First-principles data

An ordered monolayer of the phosphonic acid C6H7O3P (R-PO(OH)2 → RPO3H* + ½ H2, R = phenyl) on unmodified tungsten (110) (4.04 molecules per nm², 2 per cell) was studied in rev-vdW-DF2 (remark: this kind of calculation missed its lab check; such changes were mostly too negative; a ring has leant over, and binds through its carbons; a proton has passed between the heads, so the equation gives their average form), where its ΔWF upon coating equals -0.54 eV.
An ordered monolayer of the sulfonic acid C6H6O3S (R-SO3H → RSO3* + H*, R = phenyl, H* on a surface anion) on bare rutile GeO2(110) (2.8 molecules per nm², 1 per cell) was studied in optB88-vdW on rev-vdW-DF2 geometries (remark: this kind of calculation missed its lab check; sensitive to the slab's thickness; such changes were mostly too negative), where its work function change upon coating (vacuum level shift, no band bending) equals -2.42 eV.